First-principles data

formula, functional, remark, exchange rate per path with a surface atom at 25 °C [s⁻¹], exchange rate per path with a surface atom at 100 °C [s⁻¹], exchange rate per path with a surface atom at 250 °C [s⁻¹], exchange rate per path with a surface atom at 400 °C [s⁻¹]
single molybdenum adatom on Cu(111) whose surface layer is a quarter In, transition-state theory on r2SCAN+rVV10, "not checked against measurements; functionals disagree on its spin; the added element's arrangement is assumed; the prefactor is assumed, and may be tenfold off", 3.1e-06, 0.012, 140, 25000